DFT results

Calculations on ordered MnSb0.75As0.25 (P-6m2, No. 187) with DFT (r2SCAN) yield a computed energy gap of 0.00 eV.
Calculations on La4Ru3 (I-43d) (no spin) with DFT-PBE yield a mean atomic volume of 25.1 Å3/atom.
Calculations on AgSbSBr2 (Cmcm) with hybrid DFT (HSE06) yield a computed E_g^dir of 1.17 eV.
Calculations on BeCN2 (I-4m2, No. 119) with DFT (r2SCAN) yield a mass per unit volume of 2.15 g/cm^3, an energy relative to competing phases of -25 meV atom⁻¹ and a cohesive energy per atom of 5.79 eV/atom.